Calculated properties

NbW₈ in I4/mmm, (001) biaxial strain, ε = +1.5% by MACE-MPA-0 (machine-learned potential) -> strain energy per atom 13.59 meV atom⁻¹, mean in-plane normal stress in the tension-positive convention 8.667 GPa
orthorhombic yttrium orthoaluminate, (001) biaxial strain, ε = +0.5% by HSE06+BSE -> n at 589 nm including e–h interaction 2.027 [measured: unstrained YAlO3 (Pnma): refractive index = 1.938 (at 589 nm)]
In₂Si₂S₅O in Cm by HSE06 -> average volume per atom 20.3 Å³/atom
NaCl-type strontium oxide by PBEsol -> B_0 94 GPa [measured: bulk modulus = 91 GPa (halite, 298 K, isothermal)]